First-principles data

Q: What does PBE+D3(BJ) give for In₆SSe₄Te in Cm (-3.6% biaxial strain in the (001) plane, other dimensions held)?
A: The strain-induced change in total energy is 29.62 meV atom⁻¹ and the average in-plane stress (tensile positive) is -5.282 GPa.

Q: What does DFT-LDA give for CoPt2Ni2Si4 in P3m1 (+1% uniaxial strain along [0001])?
A: The atomic volume is 13 Å^3/atom.

Q: What does PET-OMAD-S (machine-learned potential) give for B2 W$_{0.5}$Mo$_{0.5}$ (-3% strain applied along the [111] axis)?
A: The frequency of the lowest Γ-point optical mode (negative values denote imaginary frequencies) is 180.7 1/cm.

Q: What does GGA-PBEsol give for SrMg$_2$Al in P4/mmm, #123 (in the unit cell of SrMg$_2$Tl)?
A: The average nearest-neighbor distance is 3.158 angstrom and the average distance from the Al site to its 8 nearest neighbors is 3.137 angstrom.